DFT results

Calculations on Sr_La (site 2 of 2) in tetragonal La3Y12Sc (P4/mmm, tetragonal) (1 in 6) with PBEsol yield a density of states N(E) averaged over approximately EF ± 0.4 eV of 1.564 states/eV per atom.